First-principles data

formula	system	theory	mean bond length from Ta to Cl [Å]	mean bond length from Ta to oxo [Å]	mean bond length from Ta to hydroxide [Å]	number of hydrogen bonds donated to the outer waters	number of hydrogen bonds accepted from the outer waters
[TaOCl2(OH)3]²⁻ dianion in the aqueous phase	singlet octahedral complex	B3LYP-D4/C-PCM with 12 explicit outer waters	2.763	1.787	1.970	3	11